RPBE ΔSCF on r2SCAN+rVV10 geometries predicts that a surface Ta atom (bonded to H and 4 N, and to Si of the adsorbate; 0.6 Å below the adsorbate-free surface's top heavy atom) beside reacted SiH3(NiPr2) (split into C6H16NSi (on N and Ta) and H (on Ta)) on clean c-TaN(100) with a distorted structure (coverage 0.65 × 10¹⁴ cm⁻²) (remark: its lab check passed, but had no case like this; the thin slab distorts; the surface is metastable, as it has a lower form; the slab is probably too thin, so it may be 0.4 eV off; other products may be lower) has a core-level Ta 4f7/2 binding-energy shift (relative to the substrate's own line) of -0.81 eV.